Calculations on VW2N3 [#155] (R32 ordering, 42% unlike pairs) with RPBE (remark: doubtful: it includes the strain energy of another functional's geometry) yield an energy relative to the R32 order with 67% unlike pairs of 14.96 meV/atom.